Simulation summary

TaW2S2Se4 (space group P3m1)
functional: HSE06+D3(BJ)
density of states within about 0.2 eV of the Fermi level: 0.229 states/eV per atom

In₄B₃P₆Sb (space group R3m, rhombohedral)
functional: r2SCAN
shear modulus (Hill average): 40.85 GPa
Young's modulus (Hill average): 104.9 GPa
elastic constant C11: 121.8 GPa
elastic constant C12: 54.91 GPa
elastic constant C13: 45.55 GPa
elastic constant C33: 207.7 GPa

CrAs₂Se₆ (space group R3, rhombohedral), +2.4% (0001) biaxial strain, out-of-plane dimension fixed
functional: r2SCAN+rVV10
net moment: 0.22 μB/atom

Ni2MnTaO6 (space group R3)
functional: PBEsol
energy of formation: -1.66 eV/atom

K2Li4LuScSb4 (space group C2/m)
functional: HSE06
calculated smallest direct gap: 1.008 eV

Pb₄Sn₃S₇ (space group Imm2, orthorhombic), uniaxially strained by -4.5% along [100]
functional: r2SCAN
calculated band gap: 0.00 eV

Hf₂FeIr (space group P4/mmm, tetragonal)
functional: MN15-L
net moment: 0.25 μB/atom

Cs₂GeBr₃Cl₂I (space group Cm, monoclinic)
functional: DD-r2SCANH
calculated band gap: 2.30 eV

KGaSe₂ (space group I4̄2d, tetragonal), lattice parameters set to KInSe₂ values
functional: HSE06
mean electron mass: 0.32 m_e

CoNiPd₂ (space group P6̄m2, hexagonal)
functional: r2SCAN+rVV10
energy of formation: 0.09 eV/atom

IrCo₅Ni (space group Cmmm, orthorhombic)
functional: r2SCAN
remark: doubtful
energy relative to the I4mm order: -24.82 meV/atom

C6H7FO3 (space group P1)
functional: r2SCAN+D3(BJ)
remark: doubtful
hole mass (harmonic mean over directions): 8.361 m_e

TiAl3-type Pd3In (space group I4/mmm), +1.5% uniaxial strain along [100]
functional: PBEsol
volume: 15.7 Å³/atom

MnPd₂Ga (space group I4/mmm, tetragonal)
functional: PBEsol
lattice constant a: 3.954 Å
lattice constant c: 7.193 Å
density: 9.966 g/cm³
mean distance to the nearest neighbour: 2.673 Å

ordered CuGa₀.₅Al₀.₅OSe (space group C2, monoclinic)
functional: HSE06
remark: doubtful
calculated smallest direct gap: 1.317 eV

BaSrAgCuO4 (space group Pmmm), +3.6% shear strain between [100] and [001]
functional: PBEsol
density of states within about 0.2 eV of the Fermi level: 0.176 states/eV per atom
energy relative to the unstrained cell: 2.462 meV/atom
shear stress: 1.501 GPa

MoTaSe₄ (space group C2/m, monoclinic)
functional: r2SCAN+rVV10
mean distance from the Mo site to its 6 nearest neighbours: 2.562 Å

TiGaH₆ (space group R3̄m, rhombohedral)
functional: r2SCAN
energy of formation: 0.26 eV/atom

BiGaAs₂ (space group R3m, rhombohedral)
functional: rev-vdW-DF2
density of states within about 0.2 eV of the Fermi level: 0.289 states/eV per atom
mean Fermi velocity: 4.972 10⁵ m/s

C₅H₁₀CdN₄O₄S₂ (space group P2₁2₁2₁, orthorhombic), P = 6 GPa
functional: mTASK
remark: doubtful
mean electron mass: 4.68 m_e

PuGa (space group R3̄m, rhombohedral)
functional: HSE06
remark: not the ground state
density of states within about 0.2 eV of the Fermi level: 0.483 states/eV per atom
spin polarisation near the Fermi level: -12.60 %
largest spin moment on one atom: 4.414 μB

WMn₂AlB₄ (space group Pmmm, orthorhombic)
functional: r2SCAN
density of states within about 0.2 eV of the Fermi level: 0.334 states/eV per atom
spin polarisation near the Fermi level: -36.72 %
largest spin moment on one atom: 2.001 μB

HfTaTeSSe₂ (space group C2/m, monoclinic), ε_biax = +0.8% in the (010) plane
functional: rev-vdW-DF2
density of states within about 0.4 eV of the Fermi level: 0.409 states/eV per atom
energy relative to the unstrained cell: 0.701 meV/atom
mean in-plane stress, positive in tension: 0.628 GPa

C₈H₁₈As₂O₄ (space group C2/m, monoclinic)
functional: HISS
calculated smallest direct gap: 6.131 eV